| Compound | Symmetry | System | Theory | Surface energy [J/m2] |
|---|---|---|---|---|
| Fe3CoSi4 | P3 | (02-21) surface | DFT-PBEsol | 2.7 |
| AlTaSi | No. 63 | (151) face | DFT-r2SCAN | 1.8 |
| Sn2Na2Br3Cl3 | No. 146 | (10-14) face | r2SCAN+rVV10 | 0.2 |
| MoW5 | No. 65 | (101) face | r2SCAN+rVV10 | 4.0 |